Simulation summary

Calculations on the etch step (*O)3Si(OH) + H2O(g) → (*O)2Si(OH)2 + *OH (H2O breaking the Si-O back bond, with a neighbouring group of the surface as the proton's relay) on noncrystalline SiO2 surface with 4.1 OH per 100 Å² (at the Si that starts bonded to O at 1.59, O at 1.62, O at 1.64 and O at 1.65 Å, whose 1.65 Å bond breaks, 1.45 nm² cell) with RPBE//r2SCAN+rVV10 (remark: r2SCAN+rVV10 missed its lab check on barriers; a higher saddle may lie on the way; one patch of a glass that a learned potential made; one site of one small amorphous model; the surface is metastable, as it has a lower form) yield an activation barrier (from the adsorbed state) of 1.74 eV, a transition-state energy (relative to the separated reactants) of 1.39 eV and a reverse barrier of 1.90 eV.
With r2SCAN+rVV10, we obtain for the reaction N-Zr(NMe2)3* + NH3 → N-Zr(NH2)(NMe2)2* + HNMe2 (co-reactant's ligand exchange; following N-H* + Zr(NMe2)4 → N-Zr(NMe2)3* + HNMe2; the grafted Zr is bonded to one NH and one NH2 of the surface) on β-Si3N4(0001) terminated with 6.0 NH2 and 6.0 NH groups per nm² (1.50 nm² cell) (remark: this method missed its lab check on barriers; the saddle covers only part of the step) an activation barrier (from the adsorbed state) of 0.95 eV, a transition-state energy (relative to the separated reactants) of 0.25 eV and a reverse barrier (from the adsorbed products) of 0.71 eV.
Calculations on the reaction CHO2* → CHO* + O* at a full inhibitor layer of HCOOH (bound by HCOOH → CHO2* + ½ H2; 7.4 per nm²) on clean W(110) (1.48 nm² cell) with RPBE//r2SCAN+rVV10 (remark: r2SCAN+rVV10 missed its lab check on layers' densities and losses; a higher saddle may lie on the way) yield an activation barrier of 1.77 eV.
Calculations on the reaction C2H5O* + H2 → C2H6O + H* at a full inhibitor layer of iodoethane (bound by EtI + H* → C2H5* + HI; 4.5 per nm²) on non-crystalline Al2O3 with 7.2 surface OH groups per square nanometer (1.11 nm² cell) with HSE06-D3(BJ)//r2SCAN+rVV10 (remark: r2SCAN+rVV10 missed its lab check on layers' densities and losses; a lower path may exist; one patch of a glass that a learned potential made; the slab has a lower form) yield an activation barrier (from the adsorbed state) of 1.66 eV and a transition-state energy (relative to the separated reactants) of 1.52 eV.
Calculations on the reaction Hf(NEtMe)4 → Hf(NEtMe)3* + NEtMe* (dissociative adsorption) on unpassivated Si(100) p(2×2) surface with buckled dimers (1.18 nm² cell) with rev-vdW-DF2//r2SCAN+rVV10 (remark: r2SCAN+rVV10 missed its lab check on barriers; a higher saddle may lie on the way; a lower path may exist; crowded by its periodic images; the saddle may be that of another motion) yield an activation barrier (from the adsorbed state) of 1.65 eV and a transition-state energy (relative to the separated reactants) of -2.10 eV.
With r2SCAN+rVV10, we obtain for the reaction BuNH2 → C4H10N* + H* (by C-H scission; BuNH2 = butylamine) on bare Mo(110) (1.12 nm² cell) (remark: this method missed its lab check on barriers) an activation barrier (from the adsorbed state) of 0.62 eV and a transition-state energy (relative to the separated reactants) of -1.05 eV.
Calculations on the etch step *GeF2 + HF(g) → *GeF2-F + H (on 1 O) (HF splitting its H-F bond) on fluorinated rutile GeO2(110), with 5.6 terminal F and 5.6 bridging F per nm² (at a site with one Ge that starts bonded to O at 1.84, O at 1.84, O at 1.86, O at 1.86, F at 1.92 and F at 1.92 Å, 1.07 nm² cell) with HSE06-D3(BJ)//r2SCAN+rVV10 (remark: not checked against measurements; other bonds change too; sensitive to the slab's thickness) yield an activation barrier (from the adsorbed state) of 2.04 eV and a transition-state energy (relative to the separated reactants) of 1.76 eV.
Calculations on the etch step *CoCl2 + *Cl → CoCl3(g) (the Co is an adatom, and takes Cl from the terrace) on Co(0001) whose terrace holds 7.1 Cl atoms per nm² (0.84 nm² cell) with RPBE//r2SCAN+rVV10 (remark: not checked against measurements) yield an activation barrier (from the start of the path) of 0.11 eV and a reverse barrier (from the adsorbed products) of 0.19 eV.
With HSE06-D3(BJ)//r2SCAN+rVV10 with a ωB97M-V cluster correction, we obtain for the reaction SiH2Cl2(g) → SiH2Cl* + Cl* (dissociative adsorption) at the two atoms of one dimer (bare Ge and bare Ge) on Ge(001)-(2×1):H surface, apart from the reacting sites (2.56 nm² cell) (remark: r2SCAN+rVV10 missed its lab check on barriers) an activation barrier (from the adsorbed state) of 0.50 eV, a transition-state energy (relative to the separated reactants) of -0.06 eV, a reverse barrier of 1.63 eV and an overall barrier (largest rise from any state to a later one) of 0.50 eV.
Calculations on the reaction SiH3(NiPr2) → C6H16NSi* + H* (by C-H scission; SiH3(NiPr2) = (diisopropylamino)silane) on clean Cu(111) (0.88 nm² cell) with RPBE//r2SCAN+rVV10 (remark: r2SCAN+rVV10 missed its lab check on barriers) yield an activation barrier (from the adsorbed state) of 1.28 eV and a transition-state energy (relative to the separated reactants) of 2.09 eV.
With rev-vdW-DF2//r2SCAN+rVV10, we obtain for the ligand transfer F* + GaCl3 → Cl* + GaFCl2, which hands Cl to a top Hf atom (originally bonded to 5 F and 3 O) on F-terminated m-HfO2(-111) (18.3 F nm⁻²) (1.31 nm² cell) (remark: r2SCAN+rVV10 missed its lab check on barriers; a higher saddle may lie on the way; other bonds change too; the starting site has a lower form; the surface is metastable, as it has a lower form) an activation barrier (from the adsorbed state) of 0.73 eV, a transition-state energy (relative to the separated reactants) of 0.08 eV, a reverse barrier (from the adsorbed products) of 0.26 eV and an overall barrier (largest rise from any state to a later one, desorption included) of 1.40 eV.
With r2SCAN on r2SCAN+rVV10 geometries, we obtain for the reaction P-O + HF → P-F + H-O of one molecule with one P-O bond in PSG with a 1:8 P:Si atomic ratio (modeled as Si32P4O74) (at the bond with the lowest transition state found) (remark: barely checked against measurements; the glass is a bond-switching model; probably about 0.2 eV too low, to judge by coupled cluster on molecules; a higher saddle may lie on the way; the molecule is no longer intact at the start; the H passes by way of another atom) an activation barrier (from the molecule's lowest state beside the bond) of 0.76 eV.